DFT results

[a learned potential, Reuss's bound at 300 K, on a structure that the potential relaxed and DFT didn't] NiZnP2 [P-3m1]: KR (300 K, MLIP) = 111.7 GPa
[a learned potential, Reuss's bound at 300 K, on a structure that the potential relaxed and DFT didn't] Hf3W2Tc4Zn [P4/mmm]: KR (300 K, MLIP) = 203.0 GPa
[a learned potential, Reuss's bound at 300 K, on a structure that the potential relaxed and DFT didn't] ZrNbO3N [P21]: KR (300 K, MLIP) = 216.9 GPa
[a learned potential, Reuss's bound at 300 K, on a structure that the potential relaxed and DFT didn't] LaPdCu2 [Pmma]: KR (300 K, MLIP) = 92.5 GPa
[a learned potential, Reuss's bound at 300 K, on a structure that the potential relaxed and DFT didn't] BiPtRhIrO6 [P2/m]: KR (300 K, MLIP) = 214.8 GPa
[a learned potential, Reuss's bound at 300 K, on a structure that the potential relaxed and DFT didn't] BeMnAl2O6 [Pnma]: KR (300 K, MLIP) = 230.3 GPa
[a learned potential, Reuss's bound at 300 K, on a structure that the potential relaxed and DFT didn't] Hf2ZrO6 [P42/mnm]: KR (300 K, MLIP) = 219.0 GPa
[a learned potential, Reuss's bound at 300 K, on a structure that the potential relaxed and DFT didn't] Zr4O [Cmce]: KR (300 K, MLIP) = 126.3 GPa
[a learned potential, Reuss's bound at 300 K, on a structure that the potential relaxed and DFT didn't] beryllium silicon nitride (BeSiN2) [Pmc21]: KR (300 K, MLIP) = 234.9 GPa
[a learned potential, Reuss's bound at 300 K, on a structure that the potential relaxed and DFT didn't] Al6TaV3O16 [P-1]: KR (300 K, MLIP) = 232.2 GPa
[a learned potential, Reuss's bound at 300 K, on a structure that the potential relaxed and DFT didn't] MgTiO2 [P63/mmc]: KR (300 K, MLIP) = 201.3 GPa
[a learned potential, Reuss's bound at 300 K, on a structure that the potential relaxed and DFT didn't] Ti2Co2H [Cmce]: KR (300 K, MLIP) = 149.3 GPa
[a learned potential, Reuss's bound at 300 K, on a structure that the potential relaxed and DFT didn't] chalcopyrite zinc silicon nitride: KR (300 K, MLIP) = 211.9 GPa